Formula  Space group  Case  Functional  Remark  Result  measured
Nb2V3N5  P-6m2  -  PET-OMat-S (machine-learned potential)  -  volume 9.7 Å³ per atom  -
orthorhombic CrPt2  Immm, no. 71  -  DFT-HSE06  not the ground state; doubtful; without LO-TO splitting  highest zone-center phonon 222 cm⁻¹  -
OsFeP2  P21/m  -  DFT-PBEsol  -  mean distance from the Os site to its 12 nearest neighbours 2.660 Å  -
C14H24Ge2  C2/m  -  rVV10  -  volume 9.6 Å³ per atom  -
cubic perovskite SrTaO3  Pm-3m, no. 221  +4.5% (110) biaxial strain  LDA (VWN)  -  density of states within about 0.2 eV of the Fermi level 0.245 states/eV per atom  -
cubic tin disulfide (SnS2)  Fd-3m, no. 227  sheared by +1.2% between the [001] and [110] axes  HLE16  -  electron effective mass 0.61 electron masses  -
BaMnSb2O8  C2/m  -  DFT-r2SCAN  -  magnetic moment 0.25 μB per atom  -
monoclinic Cs2PbZn2S4  C2/m, no. 12  +0.8% (001) biaxial strain  r2SCAN-L  -  electron effective mass 0.53 electron masses  -
rhombohedral KRhF6  R-3, no. 148  under biaxial strain of +2% in the (10-10) plane, other dimensions fixed  DFT-r2SCAN  -  largest spin moment on one atom 1.263 μB; energy relative to the unstrained cell -0.027 meV/atom; mean in-plane stress, positive in tension 0.861 GPa  -
AuNbN2  R-3m  -  DFT-PBEsol  without LO-TO splitting  highest zone-center phonon 739 cm⁻¹  -
trigonal Ni5Cu4In2Sb  P3m1, no. 156  -  DFT-r2SCAN  -  formation energy 0.04 eV per atom  -
TiSSe  I212121  +1% uniaxial strain along [010]  DFT-PBEsol  -  lattice constant a 5.476 Å; lattice constant b 5.559 Å; lattice constant c 10.12 Å; density 3.425 g/cm³; mean distance to the nearest neighbour 2.303 Å; shortest distance from Ti to its first shell of neighbours 2.261 Å  -
Ti7Cr6  R-3m  -  r2SCAN+rVV10  -  density of states within about 0.4 eV of the Fermi level 1.165 states/eV per atom  -
orthorhombic La2Pt8P  Amm2, no. 38  uniaxially strained by +1.6% along [100]  DFT-r2SCAN  -  lattice constant a 4.349 Å; lattice constant b 17.49 Å; lattice constant c 5.421 Å; density 15.06 g/cm³; mean distance to the nearest neighbour 2.571 Å; shortest distance from P to its first shell of neighbours 2.224 Å  -
orthorhombic calcium orthostannate (Ca2SnO4)  Pbam, no. 55  -1.5% (010) biaxial strain  HSEsol  -  theoretical band gap 4.60 eV  unstrained Ca2SnO4 (Pbam): band gap = 5.05 eV
tetragonal Ti2Nb2IrCu  P4/mmm, no. 123  -  DFT-HSE06  -  formation energy -0.31 eV per atom  -
rutile vanadium dioxide  P42/mnm, no. 136  sheared by +2.25% between the [110] and [001] axes  PBEsol+U  -  density of states within about 0.2 eV of the Fermi level 0.535 states/eV per atom; spin polarisation near the Fermi level 100 %; largest spin moment on one atom 1.185 μB  -
tetragonal MgCd3Te4  I-42m, no. 121  -  DFT-HSE06  -  theoretical band gap 1.93 eV  -
hexagonal chromium titanium aluminum carbide (TiCr2AlC2)  P63/mmc, no. 194  -  DFT-PBEsol  -  elastic constant C13 123.1 GPa; elastic constant C33 378.3 GPa; elastic constant C44 142.8 GPa; largest spin moment on one atom 0.644 μB; Poisson's ratio (Hill average) 0.197; longitudinal speed of sound in a polycrystal 8.316 km/s  -
tetragonal In4GaP4As  I-4m2, no. 119  -  mBEEF  -  electron effective mass 0.07 electron masses  -
Nb2S3Te  -  sheet  DFT-PBEsol  -  density of states within about 0.2 eV of the Fermi level 0.785 states/eV per atom  -
tetragonal Cd3MgS3Se  P4/mmm, no. 123  -  PET-MAD-S 1.6 (machine-learned potential)  -  bulk modulus 77 GPa  -
Sn4Si3Ge  P3m1  -0.75% biaxial strain in the (0001) plane  DFT-HSE06  -  strain normal to the (0001) plane 0.284 %  -
monoclinic Ru3CoCu6Al2  Cm, no. 8  -  DFT-r2SCAN  -  volume 12.4 Å³ per atom  -
TiMo3Se6Te2  Imm2  -  rev-vdW-DF2  -  volume 21.9 Å³ per atom  -
rhombohedral AlB6As7  R3, no. 146  -  DFT-PBEsol  -  hole mass (harmonic mean over directions) 0.236 m_e  -
CaCu2Al  R-3m  on the lattice of BaCu2Al  optB88-vdW+U+SOC  -  density of states within about 0.2 eV of the Fermi level 0.491 states/eV per atom  -
rhombohedral MgTiBr6  R-3, no. 148  -  DFT (LDA)  -  electron effective mass 1.91 electron masses  -
Sn5Ge3O8  P4mm  -0.75% biaxial strain in the (001) plane  r2SCAN+rVV10  -  volume 15.7 Å³ per atom  -
triclinic Ca2CrN3  P-1, no. 2  -  DFT-HSE06  -  theoretical band gap 2.05 eV  -
KBaMo6Te6  P-6  -  optPBE-vdW  -  formation energy -0.56 eV per atom  -
GeS2  Pa-3  -  DFT-r2SCAN  doubtful: it includes the strain energy of another functional's geometry  formation energy 0.06 eV per atom  GeS2 (phase not stated): formation enthalpy = -125.4 kJ/mol (298 K)